First-principles data

According to vdW-DF-cx, BeZn$_{4}$Te$_{5}$ (space group #119) (remark: doubtful: it includes the strain energy of another functional's geometry) has a ΔH$_{f}$ of -0.36 eV per atom.
At the r²SCAN level, Ti2Si3C3Sn2 (space group R3m) shows a ΔH$_{f}$ of 0.28 eV per atom.
At the GGA-PBE level, Fe5Rh4Ni (space group P4/m) shows a ΔH$_{f}$ of -0.03 eV per atom.
According to PBE+SOC, Sn$_{4}$S$_{5}$Te$_{3}$ (space group #8) (remark: doubtful: it includes the strain energy of another functional's geometry) has a ΔH$_{f}$ of -0.20 eV per atom.
At the GGA-PBE level, VCo$_{2}$NiSi$_{2}$ (space group #26) shows a ΔH$_{f}$ of -0.46 eV per atom.
According to SCAN, ScAgSTe (space group Pmm2) has a ΔH$_{f}$ of -1.06 eV per atom.
According to GGA-PBEsol, BaSrTiSnO$_{6}$ (space group #47) has a ΔH$_{f}$ of -2.77 eV per atom.
According to GGA-PBEsol, InAl$_{2}$P$_{2}$As (space group #44) has a ΔH$_{f}$ of -0.40 eV per atom.
At the MACE-MPA-0 (machine-learned potential) level, CuZnSn$_{2}$O$_{6}$ (space group #146) shows a ΔH$_{f}$ of -1.45 eV per atom.
According to PBEsol+D3(BJ), BeSiAs2 (space group R3m) (remark: doubtful: it includes the strain energy of another functional's geometry) has a ΔH$_{f}$ of -0.09 eV per atom.
According to DFT-LDA, In$_{3}$ScO$_{6}$ (space group #148) (R-3 ordered phase, 50% dissimilar pairs) (remark: doubtful: it includes the strain energy of another functional's geometry) has a ΔH$_{f}$ of -2.41 eV per atom.
According to BLYP, NaLaIrO$_{4}$ (space group #107) (remark: doubtful: it includes the strain energy of another functional's geometry) has a ΔH$_{f}$ of -1.96 eV per atom.
According to GGA-PBE, InBPAs (space group #25) has a ΔH$_{f}$ of 0.14 eV per atom.
According to DFT-LDA, Ge$_{2}$Al$_{2}$Te$_{5}$ (space group #164) has a ΔH$_{f}$ of -0.24 eV per atom.
At the GGA-PBE level, ZrPtGe (space group #216) shows a ΔH$_{f}$ of -1.01 eV per atom.
At the GGA-PBE level, SnSi$_{2}$S$_{6}$ (space group #5) shows a ΔH$_{f}$ of -0.44 eV per atom.
At the DFT-LDA level, WMoSe$_{4}$ (space group #187) shows a ΔH$_{f}$ of -0.67 eV per atom.
According to GGA-PBEsol, Dion–Jacobson RbCa$_{2}$Nb$_{3}$O$_{10}$ (remark: doubtful: it includes the strain energy of another functional's geometry) has a ΔH$_{f}$ of -2.87 eV per atom.
At the r²SCAN level, In4P2AsSb (space group P-42m) (remark: doubtful: it includes the strain energy of another functional's geometry) shows a ΔH$_{f}$ of -0.31 eV per atom.
According to SevenNet-l3i5 (machine-learned potential), MgHgZnTe$_{3}$ (space group #156) has a ΔH$_{f}$ of -0.30 eV per atom.
At the PET-OMat-S (machine-learned potential) level, WSn$_{2}$S$_{3}$Se$_{3}$ (space group #156) (remark: doubtful: it includes the strain energy of another functional's geometry) shows a ΔH$_{f}$ of -0.28 eV per atom.
According to GGA-PBE, MoReS$_{2}$Se$_{2}$ (space group #156) (remark: doubtful: it includes the strain energy of another functional's geometry) has a ΔH$_{f}$ of -0.47 eV per atom.
According to GGA-PBE, KYCu10 (space group P6/mmm) (remark: doubtful: it includes the strain energy of another functional's geometry) has a ΔH$_{f}$ of 0.03 eV per atom.
According to WC, Na2PO8Cl (space group P3) (remark: doubtful: it relaxed to a cell whose proportions differ from the given one's by over 8%) has a ΔH$_{f}$ of -0.92 eV per atom.